## Y8IrCu2 in C2/m, no. 12
DFT (r2SCAN) results
μ_0M: 0.027 T
degree of spin polarisation at the Fermi energy: 8 %